| Crystal | System | Theory | Remark | Result |
|---|---|---|---|---|
| clean TiN(100) surface | surface Ti atom (bonded to 5 N, and to As of the adsorbate; 0.1 Å below the adsorbate-free surface's top heavy atom) beside intact adsorbed AsH3, coverage 0.86 per nm² | RPBE ΔSCF on r2SCAN+rVV10 geometries | its lab check passed, but had no case like this | titanium 2p3/2 core-electron binding energy shift (ΔCEBE) from the same level in the substrate 0.01 eV |
| bare C54-TiSi2(001) | surface Ti atom (bonded to 8 Si, and to Cl and Mo of the adsorbate; level with the adsorbate-free surface's top heavy atom) beside intact adsorbed MoO2Cl2, coverage 0.64 per nm² | r2SCAN ΔSCF on r2SCAN+rVV10 geometries | its lab check passed, but had no case like this; the thin slab distorts; the surface is metastable, as it has a lower form; partly dissociated, with a bond stretched by over 18%; at best metastable, as a reacted form is lower | titanium 2p3/2 core-electron binding energy shift (ΔCEBE) from the same level in the substrate 0.64 eV; initial-state part of BE(Ti 2p3/2) − BE(substrate Ti 2p3/2) 0.91 eV; Ti 2p3/2 core-level shift from the substrate line (final-state part only) -0.27 eV |